Computed values

- a-Al2O3 with a surface OH coverage of 7.2 per nm², reaction Hf(MeCp)2Me2 → Hf(MeCp)2Me* + Me* (Hf(MeCp)2Me2 = dimethylbis(methylcyclopentadienyl)hafnium), 2.22 nm² supercell, gas pressure 10 Pa: transition-state theory on ωB97M-V//r2SCAN+rVV10 (remark: r2SCAN+rVV10 missed its lab check on sticking probabilities; a lower path may exist; includes a surface proton's move; one patch of a glass that a learned potential made; the slab has a lower form; with estimated vibrations) log10 of the rate constant of the reaction from the adsorbed state in s⁻¹ (250 °C) 1.8
- interstitial O in amorphous InGaZnO4 (cooling rate of 3 × 10¹² K/s), at a site where it rests at charge 0 as a peroxide ion, with O bonded to Ga at 2.04 Å, Zn at 2.13 Å, In at 2.27 Å, and O bonded to In at 2.16 Å, In at 2.20 Å: DD-PBE0 (remark: a learned potential made the glass; not checked against measurements, and a related check on crystals missed; a single hole may be bound too weakly; one site in one model) transition level below conduction band (-1/-2) 1.78 eV, transition level above valence band (-1/-2) 1.65 eV